formula  case  method  remark  O 1s XPS peak shift toward higher binding energy from the average position inside the amorphous InGaZnO4 before the defect is introduced [eV]  O 1s initial-state shift with respect to the average binding energy in the interior of the amorphous InGaZnO4 without the defect [eV]  O 1s CLS, screening part (ref. mean line inside defect-free a-InGaZnO4) [eV]
bilayer of a-Al2O3 on top of a-InGaZnO4  O atom (bonded to 2 Zn at 1.97 to 2.05 Å and 2 In at 2.15 to 2.30 Å; 2.7 Å from the defect's centre; 6.9 Å into the amorphous InGaZnO4 from the interface) at an O vacancy with added F (charge +1; 6.0 Å into the amorphous InGaZnO4 from the interface) in a stack  PBEsol ΔSCF on HSE06 geometries  atoms' shifts narrowly missed their lab check; one small model of the interface; includes a wider rearrangement of the stack  0.16  0.28  -0.12